Crystal, Space group, Case, Method, Remark, ¹³C hyperfine A-tensor eigenvalue closest to zero [MHz], Middle principal component of the carbon-13 HFC tensor (ordered by magnitude) [MHz], A(¹³C) principal value (largest in magnitude) [MHz], Part of the ¹³C hyperfine constant a_iso due to core-electron spin polarization [MHz]
4H-SiC, P63mc, "N on C's site next to interstitial O, 4H polytype, charge 0, spin 1/2, on the quasi-cubic site of C, about Cs symmetry, nucleus: C with 4 Si at 1.85 to 1.88 Å, 1.85 Å from the atom with the most spin, mean of 2 alike", HSE, this charge is never the stable one, 27.2, 27.6, 35.2, -1.14